formula, symmetry, case, theory, result
cubic Sc₄C₃, "I-43d, No. 220", (100) slab, band alignment in G0W0 (on r2SCAN's bands), quasiparticle ionisation energy (IE) from G_0W_0 3.39 eV; electron affinity χ at the G_0W_0 level 2.40 eV
hexagonal Mn₃In₂Cl₈, "P6₃mc, No. 186", -, r2SCAN+rVV10, net spin moment 0.00 Bohr magnetons per atom
orthorhombic MgSi₂O₅, "Pnna, No. 52", (101) slab, r²SCAN, surface formation energy 1.21 J/m2
trigonal molybdenum trioxide (MoO₃), "P31c, No. 159", (10-10) slab, r2SCAN+U, surface formation energy 0.35 J/m2